Computed values

Q: What does PBEsol give for TiPdNi4 (space group F-43m) (+1.2% uniaxial strain along [001])?
A: The atomic volume is 11.8 Å3/atom.

Q: What does HSE12s give for Mo₄AuGeC₂ (space group #187)?
A: The atomic volume is 13.3 Å3/atom.

Task: estimate the r2SCAN result for NaVN₂ (space group #227).
Answer: atomic volume 17.1 Å3/atom

Task: estimate the MACE-MPA-0 (machine-learned potential) result for BaVMnP2 (space group F222) (remark: not the ground state).
Answer: atomic volume 20.0 Å3/atom

Task: estimate the HSE12s result for PuIr₃B₂ (space group #191) (+2.4% biaxial strain in the (0001) plane).
Answer: atomic volume 13.8 Å3/atom

Q: What does r2SCAN give for HfZnGa (space group #194)?
A: The atomic volume is 16.6 Å3/atom.

Task: estimate the PET-OMAD-S (machine-learned potential) result for Rb₂CdGeSe₄ (space group #82).
Answer: atomic volume 31.5 Å3/atom

Q: What does PBEsol give for Hf₄InC₂Sb (space group #187) (at 5 GPa)?
A: The atomic volume is 16.6 Å3/atom.

Task: estimate the PBEsol result for UFeGa (space group #189) (+1.6% uniaxial strain along [0001]).
Answer: atomic volume 15.6 Å3/atom

Task: estimate the r2SCAN result for Sr₅CaCd₄ (space group #123).
Answer: atomic volume 36.1 Å3/atom

Q: What does PBEsol give for Y₂Ga₂Ge₂N (space group #139)?
A: The atomic volume is 18.4 Å3/atom.

Q: What does rVV10 give for C2Cl3N (space group P21/c) (at 1.5 GPa)?
A: The atomic volume is 18.3 Å3/atom.